{"formula": "rock-salt scandium monoarsenide", "sg": "Fm-3m, cubic", "xc": "DFT (r2SCAN)", "formation energy [eV atom⁻¹]": -1.61, "experimental value": "formation enthalpy -272.7 kJ/mol (NaCl type, 298 K)"}
{"formula": "HfZrMo2N4", "sg": "Cm, monoclinic", "xc": "revPBE", "remark": "doubtful: it includes the strain energy of another functional's geometry", "formation energy [eV atom⁻¹]": -0.85}
{"formula": "BaSnO3", "sg": "Imma", "case": "started as Imma", "xc": "SevenNet-l3i5 (machine-learned potential)", "formation energy [eV atom⁻¹]": -2.18}
{"formula": "ordered In0.5Al0.5N", "sg": "P3m1, trigonal", "xc": "DFT (LDA)", "remark": "doubtful: it includes the strain energy of another functional's geometry", "formation energy [eV atom⁻¹]": -0.81}
{"formula": "B6N5As", "sg": "P-6m2, hexagonal", "xc": "rev-vdW-DF2", "formation energy [eV atom⁻¹]": -0.16}
{"formula": "TaPtS4", "sg": "P2/m", "xc": "DFT-PBE", "remark": "doubtful: it includes the strain energy of another functional's geometry", "formation energy [eV atom⁻¹]": -0.58}
{"formula": "ordered Si0.5Sn0.5", "sg": "Cm, monoclinic", "xc": "r2SCAN+rVV10", "formation energy [eV atom⁻¹]": 0.13}
{"formula": "Zr3Si3P8", "sg": "P-6, hexagonal", "xc": "BLYP", "remark": "doubtful: it includes the strain energy of another functional's geometry", "formation energy [eV atom⁻¹]": -0.11}
{"formula": "indium orthoniobate (InNbO4)", "sg": "Cmmm, orthorhombic", "xc": "DFT (r2SCAN)", "formation energy [eV atom⁻¹]": -2.46}
{"formula": "AsTe", "sg": "P63/mmc, hexagonal", "case": "NiAs-type starting geometry", "xc": "DFT-PBE", "formation energy [eV atom⁻¹]": 0.20}
{"formula": "Rb2NaScF6", "sg": "Fm-3m, cubic", "xc": "DFT (LDA)", "formation energy [eV atom⁻¹]": -3.70}
{"formula": "MoSn2", "sg": "P6222, hexagonal", "xc": "DFT-PBEsol", "formation energy [eV atom⁻¹]": 0.10}
{"formula": "TaMoCN", "sg": "R3m, rhombohedral", "xc": "DFT (r2SCAN)", "remark": "doubtful: it includes the strain energy of another functional's geometry", "formation energy [eV atom⁻¹]": -0.56}
{"formula": "ordered SrBr0.5I1.5", "sg": "P3m1, trigonal", "xc": "DFT (LDA)", "remark": "doubtful: it includes the strain energy of another functional's geometry", "formation energy [eV atom⁻¹]": -2.14}
{"formula": "MgBe2As2", "sg": "P-3m1, trigonal", "xc": "PW91", "remark": "doubtful: it includes the strain energy of another functional's geometry", "formation energy [eV atom⁻¹]": -0.35}
{"formula": "Li2AgF3", "sg": "C2/m, monoclinic", "xc": "WC", "formation energy [eV atom⁻¹]": -2.31}